Simulation summary

According to PBEsol ΔSCF on r2SCAN+rVV10 geometries, a surface W atom (bonded to 2 O and 10 W, and to N of the adsorbate; 1.1 Å below the adsorbate-free surface's top heavy atom) beside the adsorbed product of the step SiMe3(NMe2) → SiMe3* + NMe2* on W(110), with half a layer of O in threefold hollows (2×1) (coverage 0.88 per nm²) (remark: its lab check passed, but had no case like this; the product may have lower forms) has a W 4f7/2 core-level binding energy (CLBE, Fermi-level reference, aligned to one measured peak) of 31.77 eV and a W 4f7/2 CLS relative to the substrate component of 0.38 eV.